Computed values

- Mg2Y2Cu2As3P (Cm, monoclinic): GGA-PBEsol (remark: without LO-TO splitting) highest phonon wavenumber at q = 0 (without LO–TO splitting) 343 1/cm
- HfNi2Cu (I4/mmm, tetragonal): GGA-PBEsol (remark: without LO-TO splitting) highest phonon wavenumber at q = 0 (without LO–TO splitting) 218 1/cm
- LiLa2AuO2Te2 (P-4m2): r²SCAN (remark: without LO-TO splitting) highest phonon wavenumber at q = 0 (without LO–TO splitting) 408 1/cm
- LaInF6 (Fm-3m, cubic): WC (remark: without LO-TO splitting) highest phonon wavenumber at q = 0 (without LO–TO splitting) 578 1/cm
- NaAg4Br5 (I4/mmm, tetragonal), (001) biaxial strain, ε = +0.8%: GGA-PBEsol (remark: without LO-TO splitting) highest phonon wavenumber at q = 0 (without LO–TO splitting) 171 1/cm
- W3Te (Pm-3n): SevenNet-l3i5 (machine-learned potential) (remark: without LO-TO splitting) highest phonon wavenumber at q = 0 (without LO–TO splitting) 217 1/cm
- TaV3 (Fm-3m, cubic): r²SCAN (remark: without LO-TO splitting) highest phonon wavenumber at q = 0 (without LO–TO splitting) 248 1/cm
- K4SeSO6 (P3m1, trigonal): r²SCAN+D3(BJ) (remark: without LO-TO splitting) highest phonon wavenumber at q = 0 (without LO–TO splitting) 970 1/cm